compound  symmetry  method  shear modulus G [GPa]  Young's modulus (Y) [GPa]
Ag5Al2  #15  DFT-r2SCAN  32  88
SmPd2Pt3  #191  DFT-r2SCAN  72  190
ilmenite cadmium metastannate  -  DFT-r2SCAN  49  134
Ti5Re4Al  #83  DFT-r2SCAN  86  226